Computed values

Q: What does transition-state theory with Eckart tunneling on ωB97M-V//ωB97X-D3(BJ) give for the vapor-phase conversion of SiH2Cl2 and SiCl3 into SiH2Cl and SiCl4 by an abstraction mechanism?
A: The common logarithm of the limiting high-pressure reaction probability per collision at 100 °C is -14.4, the common logarithm of the limiting high-pressure reaction probability per collision at 200 °C is -12.3, the common logarithm of the limiting high-pressure reaction probability per collision at 300 °C is -10.8 and the common logarithm of the limiting high-pressure reaction probability per collision at 400 °C is -9.8.

Q: What does transition-state theory on r²SCAN+rVV10 give for the reaction O-H* + SiMe3(NMe2) → O-SiMe3* + HNMe2 (SiMe3(NMe2) = (dimethylamino)trimethylsilane) on amorphous MoO3 with 4.1 OH per nm² (a model of molybdenum's native oxide) (1.46 nm² cell, gas at 10 Pa) (remark: this method missed its lab check on sticking probabilities; a lower, reacted state exists; from a constrained structure, not a true saddle; one patch of a glass that a learned potential made; with estimated vibrations)?
A: The log10 of the reactive sticking coefficient at 250 °C is -2.5.

Q: What does transition-state theory with Eckart tunneling on ωB97M-V//ωB97X-D3(BJ) give for Ta(CH3)3Cl2 + SiH4 → Ta(SiH3)(CH3)2Cl2 + CH4 (silylation, gas phase) (remark: not checked against measurements)?
A: The common logarithm of the limiting high-pressure reaction probability per collision at 100 °C is -22.0, the common logarithm of the limiting high-pressure reaction probability per collision at 200 °C is -18.3, the common logarithm of the limiting high-pressure reaction probability per collision at 300 °C is -15.8 and the common logarithm of the limiting high-pressure reaction probability per collision at 400 °C is -14.1.

Task: estimate the transition-state theory on optB88-vdW//r²SCAN+rVV10 result for the reaction C6H4N3* + H2O → benzotriazole + OH* at a full inhibitor layer of benzotriazole (bound by benzotriazole → C6H4N3* + ½ H2; 4.7 per nm²) on bare (111) face of copper (1.48 nm² cell, gas at 10 Pa) (remark: r2SCAN+rVV10 missed its lab check on layers' densities and losses).
Answer: log10 of the reactive sticking coefficient at 250 °C -7.5